DFT results

titanium aluminide (TiAl) [P3m1], Nb-on-Ti substitution (site 1 of 5), site fraction 1/20 by r2SCAN+SOC => density of states within about 0.4 eV of the Fermi level 0.817 states/eV per atom
YCu4Ga2 [I4/mmm] by r2SCAN meta-GGA (remark: doubtful: two programs disagree under PBEsol) => extinction coefficient at 589 nm 3.083
TaRuSi [Pnma], neutral Ta vacancy, 24-atom cell by r2SCAN meta-GGA => density of states within about 0.4 eV of the Fermi level 0.576 states/eV per atom
(0 0 1) ε-iron monosilicide surface, d_slab = 8.8 Å by WC => largest spin moment on one atom 1.964 μB
(0 0 1) Fe5GeNi6 surface [Immm], d_slab = 15.7 Å by HSE06 hybrid DFT => work function 4.43 eV
(0 1 0) Au5GaSc6 surface [Cmmm], d_slab = 21.4 Å by HSE06 hybrid DFT => work function 3.81 eV
SnTe2 [Pa-3] by r2SCAN meta-GGA (remark: doubtful) => density of states within about 0.4 eV of the Fermi level 0.566 states/eV per atom
Ni2Ag2In5Bi [P3m1], Pb substituting for In (6-fold site), 1 in 15 by HSE06 hybrid DFT => density of states within about 0.4 eV of the Fermi level 0.344 states/eV per atom
La4O12Ti3 [R-3], In-on-Ti substitution (site 2 of 2), site fraction 1/6 by r2SCAN meta-GGA => net spin moment of the cell 1 μB, largest spin moment on one atom 0.286 μB
Au4Cu [I4/mmm], neutral Au vacancy (next to 12 Au), 25-atom cell, Au-rich by r2SCAN meta-GGA => formation energy 0.45 eV
(1 1 0) PtRu2Ti3 surface [P4/mmm], d_slab = 4.4 Å by DFT (PBEsol) (remark: doubtful) => density of states within about 0.2 eV of the Fermi level 0.802 states/eV per atom
CN2Ti2V [I4/mmm] by DFT (PBEsol) => lowest optical phonon at the zone centre (negative if imaginary) 229.0 cm⁻¹
AtFPb [P4/nmm] by r2SCAN+rVV10 => volume 27.9 Å³ per atom
(0 1 0) Cu4Pt7 surface [P-1], d_slab = 13.8 Å by rMS-RPBEl => work function 5.00 eV
(0 1 0) Al2CuGaHf3Rh2 surface [Amm2], d_slab = 6.2 Å by PET-OMAD-S (machine-learned potential) => surface energy 2.10 J/m²
(0 1 0) CoNb4Ru5 surface [C2/m], d_slab = 8.4 Å by DFT (PBEsol) => calculated band gap 0.00 eV
As6GaIn6P [Imm2], neutral missing As atom (site 1 of 6), supercell of 28 atoms by HSE06 hybrid DFT => calculated widest gap near the Fermi level 0.260 eV, calculated gap between filled and empty levels 0.000 eV
CsF2 [I4/mmm] by r2SCAN+SOC => volume 21.1 Å³ per atom
Cu2HgSe4Si [Pmn2_1], W-on-Hg substitution, site fraction 1/4 by LMBJ => net spin moment of the cell 2 μB, largest spin moment on one atom 1.222 μB
(1 0 0) IrSn4 surface [P4/nbm], d_slab = 12.7 Å by WC (remark: doubtful: it includes the strain energy of another functional's geometry) => surface energy 1.07 J/m²
Hf3S8Sn [R-3m] by r2SCAN meta-GGA => formation energy -1.45 eV per atom
Sc3S4 [P-1], Se substituting for S (4-fold site), 1 in 16 by r2SCAN meta-GGA => density of states within about 0.4 eV of the Fermi level 0.304 states/eV per atom
Co2Mg3Y2 [Cmmm] by PET-OMat-S (machine-learned potential) (remark: without LO-TO splitting) => highest zone-center phonon frequency 246 cm⁻¹
(0 0 1) Ca2Cu4Ga2La surface [C2/m], d_slab = 16.1 Å by PET-OMat-S (machine-learned potential) => surface energy 0.66 J/m²
B6Hf2Sc [P-31m], W-on-Hf substitution, site fraction 1/12 by OFR2 => density of states within about 0.4 eV of the Fermi level 0.135 states/eV per atom
Cs2F5OSb [I4mm] by HISS => calculated band gap 6.11 eV
ScRu2Ge2 [I4/mmm] by PET-MAD-S 1.6 (machine-learned potential) => elastic constant C44 31.96 GPa, Poisson's ratio (Hill average) 0.357
TiV3N [P4/mmm] by HSE06 hybrid DFT => volume 12.3 Å³ per atom
Ca5P3H [P63/mcm], neutral Ca interstitial, 36-atom cell by DFT-LDA (remark: doubtful) => net spin moment of the cell 0.185 μB, largest spin moment on one atom 0.021 μB
stannite-type silver zinc tin sulfide, Ta-on-Sn substitution, site fraction 1/4 by DFT (PBEsol) (remark: doubtful) => net spin moment of the cell 0.482 μB, largest spin moment on one atom 0.253 μB
(1 0 1) Mg5Y surface [P4/mmm], d_slab = 13.3 Å by HSE06 hybrid DFT => calculated band gap 0.00 eV
Al2InN6Sc3 [P-3m1], neutral Al antisite on the Sc site (site 2 of 2), supercell of 48 atoms by TPSSh => calculated widest gap near the Fermi level 2.065 eV, calculated gap between filled and empty levels 2.065 eV